With r2SCAN, we obtain for Ba2Zn2ClF7 (P21/m) an electron band mass of 0.55 mₑ.